DFT results

gas-phase dissociative electron attachment e⁻ + Ge(OH)(acac) → Ge(acac) + OH⁻, acac: acetylacetonato / PBE0-D3(BJ)//ωB97X-D3(BJ) (remark: not checked against measurements) / thermodynamic energy threshold E_thr at 0 K 2.68 eV
gas-phase dissociative electron attachment e⁻ + SbH2(OEt) → SbH(OEt) + H⁻ / CCSD(T)//ωB97X-D3(BJ) (remark: not checked against measurements) / thermodynamic energy threshold E_thr at 0 K 2.04 eV